{"formula": "antiperovskite Sc₃InN", "sg": "Pm3̄m", "case": "-1.2% uniaxial strain along [110]", "xc": "GGA-PBEsol", "mean density of states in a window of roughly ±0.2 eV centred on EF [states/eV per atom]": 0.456, "E(ε) − E(0) [meV per atom]": 1.662, "axial stress under uniaxial loading (tensile positive) [GPa]": -2.631}
{"formula": "BeZn₄S₄Te", "sg": "R3m", "case": "-2.4% uniaxial strain along [11-20]", "xc": "r²SCAN", "remark": "without LO-TO splitting", "highest Γ-point phonon frequency [1/cm]": 594}
{"formula": "Ta₆C₅", "sg": "C2/m", "case": "+2% biaxial strain in the (001) plane, other dimensions held", "xc": "HSE", "calculated band-gap energy [eV]": 0.0}
{"formula": "RuGa₂", "sg": "Fddd", "case": "+2% biaxial strain in the (100) plane, other dimensions held", "xc": "SCAN", "calculated direct band gap [eV]": 1.181}
{"formula": "KLaSeTe", "sg": "R3m", "xc": "GGA-PBEsol", "remark": "without LO-TO splitting", "highest Γ-point phonon frequency [1/cm]": 158}
{"formula": "Ti2ZnN", "sg": "C2/m", "xc": "r2SCAN+rVV10", "cell volume per atom [Å^3/atom]": 13}
{"formula": "HfZrCdAg", "sg": "P4mm", "xc": "HISS", "calculated band-gap energy [eV]": 0.0}
{"formula": "PbZnSSe", "sg": "P6₃mc", "case": "at 1 GPa", "xc": "r2SCAN+rVV10+SOC", "cell volume per atom [Å^3/atom]": 25}
{"formula": "ZnTa2O6", "sg": "C2/m", "xc": "AM05", "electron effective mass [m_0]": 0.89}
{"formula": "InGa2AlSb4", "sg": "P-42m", "case": "+2% biaxial strain in the (001) plane, other dimensions held", "xc": "HSE", "lowest zone-centre optic mode frequency (negative when imaginary) [1/cm]": 53.46}
{"formula": "HfAu₄Zn", "sg": "Cmmm", "xc": "r²SCAN", "e-ph coupling constant": 0.426, "electron mean free path at 300 K [nm]": 8.514}
{"formula": "NbPtCu₄", "sg": "F4̄3m", "case": "+0.8% biaxial strain in the (110) plane", "xc": "HSE", "mean density of states in a window of roughly ±0.2 eV centred on EF [states/eV per atom]": 0.427, "E(ε) − E(0) [meV per atom]": 1.651, "half-trace of the in-plane stress tensor (compression negative) [GPa]": 2.522}